Formula & Space group & Case & Functional & Volume per atom [Å³ per atom] \\
\hline
V6CrRu & Cmmm, No. 65 & - & PBEsol & 13 \\
Ag5Zn3 & P2/m & - & r2SCAN & 16 \\
nickel digermanide & Cmce, No. 64 & - & r2SCAN & 15 \\
RbCuWO4 & I-4, No. 82 & biaxially strained by -1.5% in the (001) plane & CHGNet 0.3.0 (machine-learned potential) & 20 \\
Rb2MgMnF6 & Fm-3m & spins ferromagnetic & WC & 14 \\
AuSbO2 & R-3m, No. 166 & - & HSE06 & 16 \\
MgLu2B6 & P6/mmm, No. 191 & P6/mmm-ordered, unlike-pair fraction 67% & MACE-MPA-0 (machine-learned potential) & 11 \\
Ca2ReO4 & I4/mmm & - & r2SCAN & 13 \\